{"compound": "monoclinic HfO2", "space_group": "P21/c", "system": "Ti on Hf's site next to a vacancy of O, charge 0, spin 1, on the O site with 3 Hf at a mean 2.08 Å, about C1 symmetry, nucleus: Hf with 6 O at 2.03 to 2.16 Å, 4.08 Å from the atom with the most spin", "method": "r2SCAN on HSE06 geometries", "remark": "hardly checked against measurements for such a metal; the isotropic part lacks core polarization", "isotropic hyperfine coupling constant of ¹⁷⁷Hf [MHz]": 39.3, "b(¹⁷⁷Hf) in A∥ = a + 2b [MHz]": 3.31}